Computed values

Q: What does rVV10 give for a two-dimensional structure of InGaSeTe (P3m1) (1-layer)?
A: The cleavage energy is 0.35 J/m².

Task: estimate the rVV10 result for a two-dimensional structure of GeTiSe3 (R-3) (1-layer) (remark: doubtful: the cells may differ in a second way, such as a distortion that only some of them made, so their differences needn't come from the stated change).
Answer: cleavage energy 0.41 J/m²

Q: What does r2SCAN+D3(BJ) give for a sheet of HgSe (Pnma) (1 layer) (remark: doubtful: it relaxed to a cell whose proportions differ from the given one's by over 8%)?
A: The cleavage energy is 0.47 J/m².

Q: What does LDA give for a two-dimensional structure of Mg2Ga2S5 (P-3m1) (2-layer)?
A: The cleavage energy is 0.14 J/m².